## monoclinic C7H9N3O (space group #14)
r2SCAN+rVV10 results
2p orbital population per C atom (occupied states): 2.7
occupied C 2p band centre relative to the VBM: -5.43 eV
1s orbital population per H atom (occupied states): 0.6
occupied H 1s band centre relative to the VBM: -7.10 eV
2p orbital population per O atom (occupied states): 4.7
occupied O 2p band centre relative to the VBM: -3.63 eV